[r2SCAN+rVV10] normal-density amorphous SiO2 generated by bond switching, one CO2 molecule, most stable site in a single supercell, center 2.97 Å from the nearest unperturbed host atom, shortest guest–host distance d(C–O) = 2.98 Å, static (remark: the glass is a bond-switching model): guest harm. vib. freq. (highest, glass fixed) = 2410 cm^-1, 2nd highest harmonic vibrational wavenumber of the guest in the rigid glass = 1350 cm^-1, 3rd highest harmonic vibrational wavenumber of the guest in the rigid glass = 650 cm^-1, 4th highest harmonic normal-mode frequency of the gas species with the glass network fixed = 640 cm^-1, 5th highest harmonic normal-mode frequency of the gas species with the glass network fixed = 130 cm^-1, 6th highest harmonic normal-mode frequency of the gas species with the glass network fixed = 70 cm^-1
[r2SCAN ΔSCF on r2SCAN+rVV10 geometries] bare Rh(111), C atom (bonded to H and 2 C, and to Rh of the surface; one of 2 alike) of intact adsorbed thiophene, coverage 1.01 per nm² (remark: not checked against measurements; at best metastable, as a reacted form is lower): core-level C 1s binding-energy shift (relative to C bonded to H and 2 C in gaseous thiophene, after adding the adsorbate-free surface's work function) = -0.80 eV, initial-state part of the C 1s shift (relative to C bonded to H and 2 C in gaseous thiophene, after adding the adsorbate-free surface's work function) = 2.20 eV, final-state (screening) part of the C 1s shift (relative to C bonded to H and 2 C in gaseous thiophene, after adding the adsorbate-free surface's work function) = -3.00 eV
[r2SCAN+rVV10] OH adsorbed on bare amorphous InGaZnO4, coverage 0.86 per nm², intact (remark: not checked against measurements; the gap nearly closes, so it's sensitive to the cell and method; one small patch, and a learned potential made the glass): adsorption energy, defined as E(adsorbate/surface) − E(surface) − E(free adsorbate) = -1.94 eV
[r2SCAN-D4//ωB97X-D3(BJ)] the gas-phase dissociative ionization e⁻ + IrCl(NH2) → Ir(NH2) + Cl⁺ + 2 e⁻ (remark: not checked against measurements; a ground state's spin is unsure): thermochemical onset at 0 K = 17.12 eV
[PBEsol ΔSCF on r2SCAN+rVV10 geometries] bare (111)-oriented copper surface, C atom (bonded to H and 2 C) of intact adsorbed acetylacetone (enol), surface coverage 1.14 nm⁻² (remark: not checked against measurements): core-level C 1s binding-energy shift (relative to C bonded to H and 2 C in gaseous Hacac, after adding the adsorbate-free surface's work function) = -0.98 eV
[rev-vdW-DF2] cyclopentadienyl formation via cyclo[CH(SiI2)CHCHCHCH]* → C5H5* + SiI2* on MnP-type RhSi(011) with Si termination (lattice constants b < a < c): transition-state Si–C bond length for the bond being broken = 2.28 Å, transition-state imaginary-mode wavenumber with immobile slab atoms, sign dropped = 180 cm^-1, net Bader charge of the adsorbate at the transition state = -0.79 e, ZPE correction to the forward barrier = -0.06 eV
[r2SCAN] aluminum (No. 225), pair of substitutional ruthenium (replacing aluminum) and interstitial nitrogen atoms, 4.29 Å pair in a 108-site cell, 1 host atom common to both first shells, N–Al coordination number 4: d_min(N-Al) = 1.85 Å
[r2SCAN] N at the Σ3 (112)[1-10] symmetric tilt grain boundary (coherent twin) in bcc Mo, interstitial, 2.74 solute atoms per nm²: closest N-Mo approach = 2.03 Å, Bader charge on the nitrogen solute = -1.55 e, segregation-induced normal expansion of the grain boundary, relative to the undecorated boundary = 0.13 Å
[r2SCAN+rVV10] a single Pt adatom on bare tetragonal W2N(001), of the β-Mo2N type (remark: this method missed its lab check on metal adatoms; the slab's magnetism may be an artefact; the surface is metastable, as it has a lower form): energy change on adsorbing an isolated atom on the surface (negative if bound) = -6.588 eV
[CCSD(T)//PBE0-D3(BJ)] gas-phase reaction GaMe2(nPr) → GaHMe2 + propene (remark: the same calculation in ωB97M-V missed its lab check): one-step activation enthalpy at 298 K = 136.2 kJ/mol
[HSE06 on r2SCAN geometries] amorphous Ga2O3 (a-Ga2O3), Ga atom (bonded to 4 O and 1 H; to 4 O without the defect; 1.96 Å from the defect) at interstitial H (charge -1; as H on metal; nearest metals Ga at 1.6 Å, Ga at 2.0 Å, Ga at 2.7 Å, Ga at 2.8 Å and Ga at 3.2 Å) (remark: such values missed their lab check; a learned potential made the glass; usually not the lowest form at this charge; the sign means little, as η is near 1): NQCC C_Q for Ga-71 = -14.9 MHz
[PBEsol] Y2Ni2In (No. 65), r2SCAN cell and atomic positions, with b > a > c: product of bulk resistivity and electron mean free path for current along a, with constant mean free path = 10.3 ×10⁻¹⁶ Ω m², resistivity–mean free path product for transport along b, constant-λ approximation = 30.4 ×10⁻¹⁶ Ω m², resistivity–mean free path product for transport along c, constant-λ approximation = 12.6 ×10⁻¹⁶ Ω m², ρλ (constant λ, from direction-averaged σ) = 14.3 ×10⁻¹⁶ Ω m²